VOCl [P2/c] by HSE06 → total magnetic moment per atom 0.0 Bohr magnetons per atom
MnFe4Pt2Ni3 [P4mm] by PBEsol → total magnetic moment per atom 1.7 Bohr magnetons per atom
SiTe2 [P-3m1] by PBE+D3(BJ) → calculated bandgap 0.0 eV
SnGeO4 [Pmn21], -1% biaxial strain in the (010) plane by vdW-DF-cx → calculated smallest valence-to-conduction band gap at the same k-point 0.798 eV